Compound  System  Functional  Remark  ¹¹⁵In nuclear quadrupole coupling constant (C_Q) [MHz]
amorphous InGaZnO4 of low density (5.24 g/cm³)  In atom (bonded to 5 O at 2.05 to 2.17 Å), defect-free, quenched sample 7  r2SCAN with semicore states  such values missed their lab check, which had only other elements; a learned potential made the glass  230